DFT results

[r²SCAN with a full core hole] low-density amorphous InGaZnO4 (4.75 g/cm³), O atom (neighbours Zn at 1.84 Å (which has 4 O), In at 2.04 Å (5 O), In at 2.05 Å (5 O)), quenched, defect-free, sample ID 1, 1 eV broadening applied, energy calibrant: measured ZnO peak (remark: not checked against measurements; a learned potential made the glass): oxygen K-edge photoabsorption cross section at peak 1 of 5 = 0.85 Mb, oxygen K-edge photoabsorption cross section at peak 2 of 5 = 0.73 Mb, σ_peak (O K-edge XAS, peak 3 of 5) = 0.61 Mb, σ_abs at the 4th of 5 O K-edge maxima = 0.63 Mb, σ_abs at the 5th of 5 O K-edge maxima = 0.47 Mb